Computed values

r²SCAN+rVV10 run on ScZrFeSiGe in Cm, no. 8 finished: average DOS within approximately ±0.4 eV of the Fermi level = 0.627 states/eV per atom, mixing enthalpy with respect to C2/m ScZrFeGe2 and C2/m ScZrFeSi2 = 0.013 meV/atom
LDA run on Mg6Ir in Cmcm, neutral Ir vacancy, 42-atom cell, Ir-rich (remark: doubtful: it includes the strain energy of another functional's geometry) finished: defect formation energy = 1.8 eV
HSE06 run on MoIr2Al in P4/mmm, no. 123, (110) face, 8.0 Å thick film finished: average DOS within approximately ±0.2 eV of the Fermi level = 0.489 states/eV per atom
HISS run on ZrPt6Zn5 in Cmmm, no. 65, (010) face, 18.0 Å thick film finished: vacuum work function = 4.6 eV
r2SCAN run on CuRhF6 in P-31c, O substituting for F, 8.33% O (remark: doubtful: the cells may differ in a second way, such as a distortion that only some of them made, so their differences needn't come from the stated change) finished: calculated widest gap in the density of states around EF = 0.829 eV, calculated HOMO-LUMO gap = 0.304 eV
SOGGA run on ordered Ta0.125Nb0.875As0.375P0.625 in C2, no. 5, Nb(As)[0] (next to 6 Nb), 32-atom supercell, referenced to the pure elements (remark: doubtful: it includes the strain energy of another functional's geometry) finished: defect formation energy = 4.3 eV
HISS run on TiVO4 in P21/m, (010) surface, 9.2 Å film (remark: doubtful: it includes the strain energy of another functional's geometry) finished: specific surface energy = 0.7 J/m²
BEEF-vdW run on Ba2PtSi in R3m, no. 160, (11-20) face, 4.3 Å thick film finished: vacuum work function = 2.7 eV
HSE06 run on ZrIr2Cu in P4/mmm, no. 123, V(Zr)[0], supercell of 32 atoms finished: average DOS within approximately ±0.4 eV of the Fermi level = 0.626 states/eV per atom
r2SCAN run on Na3InCl6 in R-3, no. 148, V(Na)[0] (site 2 of 2), supercell of 30 atoms finished: avg. 1NN radial relaxation around the defect (+ outward, − inward) = 0.008 Å, largest host-atom relaxation distance = 0.094 Å
PET-OMat-S (machine-learned potential) run on Ni3CuAl2 in P4/mmm, no. 123, (110) face, 8.2 Å thick film finished: specific surface energy = 1.6 J/m²
HSE06 run on Sn2Ge3 in C2/m, Si substituting for Ge (site 2 of 3), 1 in 18 (remark: doubtful: it includes the strain energy of another functional's geometry) finished: energy of substitution = 0.2 eV
TM run on ordered HfTe1.75S0.25 in P3m1, no. 156 (remark: doubtful: it includes the strain energy of another functional's geometry) finished: mixing enthalpy with respect to P-3m1 HfS2 and P-3m1 HfTe2 = 9.309 meV/atom
r²SCAN+rVV10 run on FePt2Ga in I4/mmm, no. 139, Ga(Pt)[0], supercell of 32 atoms finished: average DOS within approximately ±0.4 eV of the Fermi level = 0.491 states/eV per atom, spin polarisation near the Fermi level = -49.16 %, M_tot per cell = 27.08 Bohr magnetons, max. atomic spin moment ms = 3.220 Bohr magnetons
HSE06+D3(BJ) run on ZrPt4S5Se5 in Cm, sheet, 1 layer finished: calculated band gap Eg = 1.6 eV
LDA run on ordered Sc0.25In0.5Ga0.25N in Cm, no. 8, (010) face, 8.0 Å thick film (remark: doubtful: it includes the strain energy of another functional's geometry) finished: specific surface energy = 2.1 J/m²
HSE06 run on Cs2Hg3Se4 in C2/m, neutral Se-on-Hg antisite (next to 2 Se), 36-atom cell finished: calculated widest gap in the density of states around EF = 1.972 eV, calculated HOMO-LUMO gap = 1.972 eV; vs measured: undoped Cs2Hg3Se4 (Ibam): band gap 2.6 eV
BEEF-vdW run on FePd6Zn5 in C2/m, no. 12, (100) face, 13.0 Å thick film finished: magnetic moment per atom = 0.3 μB/atom
rVV10 run on UCoGa5 in P4/mmm, neutral Co interstitial, 28-atom cell, from the pure elements (remark: doubtful) finished: defect formation energy = 0.8 eV
r2SCAN run on In2MnZr2S6 in C2/m, no. 12, (010) face, 10.9 Å thick film (remark: not the ground state) finished: max. atomic spin moment ms = 4.297 Bohr magnetons
rVV10 run on SnSbTe3 in P21/m, no. 11, freestanding sheet, 1L finished: vacuum work function = 5.1 eV
MACE-MPA-0 (machine-learned potential) run on ordered Mg0.4Zn0.6S0.8Se0.2 in Cm, no. 8, V(Zn)[0] (next to 4 S), 30-atom supercell, referenced to the pure elements finished: defect formation energy = 3.6 eV
HSE06 run on ScNi4As2 in P42/mnm, no. 136, (001) face, 7.4 Å thick film finished: vacuum work function = 4.6 eV
PBEsol run on ZrTi2Se6, neutral Se vacancy (next to 1 Ti and 2 Zr) in a sheet, 27-atom cell finished: average DOS within approximately ±0.4 eV of the Fermi level = 0.480 states/eV per atom